Simulation summary

formula; symmetry; case; theory; result
MoS2; R-3m; -; TM; calculated E_gap 0.0 eV
NaYF4; P4/mmm; -; PBEsol; atomic volume 13 Å³ per atom
NbW3MoC5; P3m1; -; PBEsol; formation energy from the elements -0.2 eV atom⁻¹
ZnSiPSb; Cc; -0.75% biaxial strain in the (001) plane; CHGNet 0.3.0 (machine-learned potential); atomic volume 24 Å³ per atom
CdZn2S3; Cc; -; PET-OMAD-S (machine-learned potential); formation energy from the elements -0.8 eV atom⁻¹
GaAlIn2SbAs3; Pmm2; -; PET-OMAD-S (machine-learned potential); bulk modulus 55 GPa
Rb2SeSO5; P1; -; HSE06; calculated E_gap 5.3 eV
WRu5; P-62m; -; PBEsol; "elastic constant C33 689.8 GPa; elastic constant C44 199.0 GPa; Drude ħω_p (rms average over x, y and z) 5.487 eV; intraband plasma frequency ωp (E ∥ ab) 5.699 eV; directionally averaged resistivity–mean free path product 8.247 10⁻¹⁶ Ω m²; product of resistivity and electron mean free path in the ab plane 7.756 10⁻¹⁶ Ω m²"